Zn₈In₈SbP₇S₈ in P1, no. 1 by DFT-HSE06 → E_form -0.56 eV per atom
Pb31CrSe32 in Fmm2 by r2SCAN+rVV10 → E_form -0.66 eV per atom
NaTaN₂ in R3̄m, no. 166 by DFT-r2SCAN → E_form -1.12 eV per atom
Y₈NbV₇O₃₂ in I4̄, no. 82 by B3LYP → E_form -3.32 eV per atom
Mg₅Au₂ in P6₃/mmc, no. 194 by DFT-r2SCAN → E_form -0.46 eV per atom
Mn₃Co₄Al in Im3̄m, no. 229 by DFT-r2SCAN → E_form -0.23 eV per atom
M-YNbO₄ by r2SCANh → E_form -3.48 eV per atom
Ba₂CoO₄ in I4/mmm, no. 139 by DFT-r2SCAN → E_form -2.21 eV per atom
Bi7GaSb8O32 in C2 by DFT-r2SCAN → E_form -1.50 eV per atom
Ba₂ZnTeO₆ in R3̄m, no. 166 by DFT-r2SCAN → E_form -2.22 eV per atom
BiGaSe in Pnma by r2SCAN+rVV10 → E_form -0.41 eV per atom
Ag₂ZnSnTe₃S in Cm, no. 8 by r2SCAN+rVV10 → E_form -0.26 eV per atom
NdNi₆Ge₄ in P6̄m2, no. 187 by DFT-r2SCAN → E_form -0.45 eV per atom
Hf₂₄FeGe₁₅ in Imm2, no. 44 by DFT-r2SCAN → E_form -0.70 eV per atom
BaAs₂P in C2/m, no. 12 by r2SCAN+rVV10 → E_form -0.80 eV per atom
Ba3Sn2 in P4/mbm by r2SCAN+rVV10 → E_form -0.73 eV per atom
Ti2Se in Pnnm by DFT-PBEsol → E_form -0.93 eV per atom
Sm₂MgSe₄ in Fd3̄m, no. 227 by DFT-r2SCAN → E_form -1.96 eV per atom
CuSi₈As₈S₇ in P1, no. 1 by r2SCAN+rVV10 → E_form -0.24 eV per atom
Ti₅NbC₃ in C2/m, no. 12 by DFT-r2SCAN → E_form -0.70 eV per atom
Cu₂SiS₃ in Imm2, no. 44 by r2SCAN+rVV10 → E_form -0.54 eV per atom
AlGeO₂ in R3̄m, no. 166 by DFT-r2SCAN → E_form -2.24 eV per atom
Na₂ZrGeO₅ in P2₁/c, no. 14 by DFT-r2SCAN → E_form -2.54 eV per atom
Fe₂NiB in Pnma, no. 62 by DFT-r2SCAN → E_form -0.15 eV per atom
Er₃CuAu₂Al₃ in P6̄2m, no. 189 by DFT-r2SCAN → E_form -0.79 eV per atom
Pb₅Cu₁₀Hg₃Zn₂S₂₀ in C2, no. 5 by DFT-r2SCAN → E_form -0.36 eV per atom
Gd₃MgN in Pm3̄m, no. 221 by r2SCAN+rVV10 → E_form -0.77 eV per atom
layered perovskite K₂MgF₄ by DFT-r2SCAN → E_form -3.40 eV per atom
HoAgTe₂ in P4̄2₁m, no. 113 by DFT-HSE06 → E_form -1.11 eV per atom
ScPtP in Pnma, no. 62 by DFT-r2SCAN → E_form -1.35 eV per atom
ZnNiF6 in R-3 by DFT-r2SCAN → E_form -2.05 eV per atom
Zn₂GeSiP₄ in I4̄, no. 82 by r2SCANh → E_form -0.36 eV per atom